First-principles data

- IrGe (P6$_{3}$/mmc, #194): HSEsol (remark: without LO-TO splitting) highest optical phonon frequency at Γ 229 cm⁻¹
- B$_{6}$P$_{5}$As (Cm, #8): r2SCAN meta-GGA smallest first-neighbour distance of boron 1.936 Å, longest B bond length in the first coordination shell 2.055 Å